Task: estimate the LDA result for ZrPtGe (space group F-43m) (remark: without LO-TO splitting).
Answer: highest-frequency Γ mode without LO–TO splitting 216 1/cm

Task: estimate the LDA result for cubic disodium sulfide (+3% biaxial (110) strain at constant perpendicular cell length).
Answer: computed direct gap E_g,dir 2.158 eV

Task: estimate the PBEsol result for GeC (germanium carbide) (space group R-3m, #166) (uniaxially strained by +1% along [1-100]) (remark: without LO-TO splitting).
Answer: highest-frequency Γ mode without LO–TO splitting 956 1/cm

Q: What does WC give for Al2NP (space group Pmc21, #26)?
A: The computed VBM–CBM gap is 0.5 eV.

Q: What does WC+SOC give for LiI (space group Fm-3m) (at 1 GPa)?
A: The computed VBM–CBM gap is 4.0 eV.
As measured, LiI (Fm-3m) at ambient pressure has a band gap of 5.9 eV.

Task: estimate the PBEsol result for MgO2Zn (space group P-4m2, #115) (+1.6% equibiaxial strain in (100)).
Answer: reciprocal of the direction-averaged inverse hole effective mass 0.788 m0, modulus of rigidity (Hill average) 43.31 GPa, E_VRH 116.3 GPa, energy relative to the unstrained structure 3.582 meV/atom and direction-averaged in-plane stress σ_ip (positive for tension) 3.471 GPa

Q: What does r2SCAN give for CoTe (cobalt monotelluride) (space group P63/mmc, #194) (remark: doubtful)?
A: The DOS within ~0.2 eV of E_F is 0.716 states/eV per atom, the ⟨v_F⟩ is 3.269 10⁵ m/s, the isotropically averaged Drude plasma energy is 4.576 eV and the Drude plasma frequency for light polarized along c is 5.090 eV.

Task: estimate the vdW-DF-C09 result for Al2CuPt (space group P-6m2, #187) (remark: doubtful).
Answer: ⟨v_F⟩ 6.743 10⁵ m/s